Calculated properties

Q: What does r²SCAN+rVV10//rev-vdW-DF2 give for WOCl4* + Zn* → WOCl3* + ZnCl* on W(110) (remark: the same calculation in rev-vdW-DF2 missed its lab check; only an estimate, as no saddle converged)?
A: The activation energy Ea (reference: reactants adsorbed separately) is 0.09 eV.

Q: What does RPBE//rev-vdW-DF2 give for ScHBr2* + H* -> ScBr2* + H2* on Al/Sc-terminated Al3Sc (111) (remark: the saddle is only one stage's, and another may be higher; DFT didn't follow the whole path)?
A: The activation energy Ea (reference: reactants adsorbed separately) is 0.84 eV.